compound & case & theory & remark & site-averaged Ti polar displacement δ_a [Å] & avg. Ti polar shift ∥ b [Å] & c component of the average Ti polar displacement [Å] & formal-charge ionic polarization [μC/cm²] \\
\hline
rutile TiO2 with 1 Al_Ti and 1 H_i per 8-f.u. cell & lowest arrangement found, (001) film at 0% biaxial strain, space group P1, the ideal rutile cell's axes a ≤ b & DFT-LDA & not checked against measurements; undoped rutile TiO2 comes out much too soft; includes local shifts around the defects & 0.029 & 0.008 & 0.046 & 8.9 \\